Q: What does PET-OMAD-S (machine-learned potential) give for Sn3CGe2 (I-4m2)?
A: The lowest zone-center optical phonon frequency (negative if imaginary) is 44.67 1/cm.

Task: estimate the MACE-MPA-0 (machine-learned potential) result for intermetallic Mn2GaAlSn2 (P4mm).
Answer: lowest zone-center optical phonon frequency (negative if imaginary) 80.88 1/cm

Task: estimate the PBE+D3(BJ) result for Sb2Se2Te (R3m) (ε_biax = +3% in the (0001) plane, all other strains zero).
Answer: lowest zone-center optical phonon frequency (negative if imaginary) 45.73 1/cm

Q: What does MACE-MPA-0 (machine-learned potential) give for ZrTaCN (P4/mmm)?
A: The lowest zone-center optical phonon frequency (negative if imaginary) is 129.9 1/cm.

Task: estimate the r²SCAN result for a 2D sheet of Si.
Answer: lowest zone-center optical phonon frequency (negative if imaginary) -99.62 1/cm

Q: What does MACE-MPA-0 (machine-learned potential) give for lead magnesium selenide (Pb6MgSe7) (R-3m)?
A: The lowest zone-center optical phonon frequency (negative if imaginary) is 22.59 1/cm.

Task: estimate the SevenNet-l3i5+D3(BJ) (machine-learned potential) result for Sn3S5Se (P3m1).
Answer: lowest zone-center optical phonon frequency (negative if imaginary) 22.69 1/cm

Task: estimate the PET-MAD-S 1.6 (machine-learned potential) result for CdHgSTe (Pmm2).
Answer: lowest zone-center optical phonon frequency (negative if imaginary) 20.12 1/cm

Task: estimate the PBEsol result for MgAl2O4 spinel (ε_biax = -1.5% in the (001) plane, all other strains zero).
Answer: lowest zone-center optical phonon frequency (negative if imaginary) 252.9 1/cm, mean electronic dielectric constant ε∞ 3.058, polarization-averaged long-wavelength refractive index 1.749 and optical anisotropy Δn (ne − no) 0.003
Experimentally, unstrained MgAl2O4 (Fd-3m) has an electronic permittivity of 2.96 (square of refractive index). Experimentally, unstrained MgAl2O4 (spinel, Fd-3m) has a refractive index of 1.72 (visible light).

Q: What does PET-MAD-S 1.6 (machine-learned potential) give for Mo4ZrN5 (Immm)?
A: The lowest zone-center optical phonon frequency (negative if imaginary) is -247.1 1/cm.

Task: estimate the MACE-MPA-0 (machine-learned potential) result for a 2D sheet of HfSSe (in-plane strain: +1.6%, biaxial).
Answer: lowest zone-center optical phonon frequency (negative if imaginary) 110.8 1/cm

Q: What does MACE-MPA-0 (machine-learned potential) give for beryllium zinc oxide (Be3ZnO4) (Amm2) (uniaxial strain ∥ [010]: +2.25%, transverse dimensions constant)?
A: The lowest zone-center optical phonon frequency (negative if imaginary) is 114.6 1/cm.

Task: estimate the PBEsol result for Rb4GaVF12 (P-3m1) (-3% uniaxial strain along [0001]).
Answer: lowest zone-center optical phonon frequency (negative if imaginary) 41.50 1/cm

Task: estimate the PBE+D3(BJ) result for InGa3SeS3 (P3m1) (-2% uniaxial strain parallel to [0001]).
Answer: lowest zone-center optical phonon frequency (negative if imaginary) 24.75 1/cm

Q: What does MACE-MPA-0 (machine-learned potential) give for GaAlCO (P3m1) (remark: doubtful: it relaxed to a cell whose proportions differ from the given one's by over 8%)?
A: The lowest zone-center optical phonon frequency (negative if imaginary) is 131.9 1/cm.

Q: What does GFN1-xTB (tight binding) give for InGa2As3 (P3m1) (+1.6% biaxial strain in the (10-10) plane)?
A: The lowest zone-center optical phonon frequency (negative if imaginary) is 28.70 1/cm.

Task: estimate the MACE-MPA-0+D3(BJ) (machine-learned potential) result for brucite MgH2O2 (P-3m1) (+4.5% shear strain between [0001] and [1-100]).
Answer: lowest zone-center optical phonon frequency (negative if imaginary) 277.5 1/cm

Task: estimate the SevenNet-l3i5 (machine-learned potential) result for Y4SbO4Cl (C2/m).
Answer: lowest zone-center optical phonon frequency (negative if imaginary) -37.22 1/cm

Task: estimate the PBE result for CaF2-type NiSi2 ((001) biaxial strain, ε = +1.2%).
Answer: lowest zone-center optical phonon frequency (negative if imaginary) 290.6 1/cm

Task: estimate the PBE+D3(BJ) result for 1T-NbTe2 (P-3m1) ((0001) biaxial strain, ε = -3%).
Answer: lowest zone-center optical phonon frequency (negative if imaginary) 110.9 1/cm

Q: What does PET-OMat-S+D3(BJ) (machine-learned potential) give for Ga5Al3As2Sb6 (Pm)?
A: The lowest zone-center optical phonon frequency (negative if imaginary) is 34.57 1/cm.

Task: estimate the r²SCAN result for scandium aluminum nitride (Sc2AlN3) (I4/mmm) (+2% uniaxial strain parallel to [110]).
Answer: lowest zone-center optical phonon frequency (negative if imaginary) -159.2 1/cm

Q: What does MACE-MPA-0 (machine-learned potential) give for palladium nickel silicide (PdNiSi) (F-43m)?
A: The lowest zone-center optical phonon frequency (negative if imaginary) is 168.9 1/cm.

Task: estimate the SevenNet-l3i5 (machine-learned potential) result for Zr2NbSiO8 (Cmmm).
Answer: lowest zone-center optical phonon frequency (negative if imaginary) 67.24 1/cm